DFT-HSE06 predicts that the (110) surface plane of tetragonal CaSiP$_{2}$ (I$\bar{4}$2d, tetragonal) (outermost layer P, subsurface CaSi, from the bulk band edges) has an electron affinity (EA) of 2.4 eV.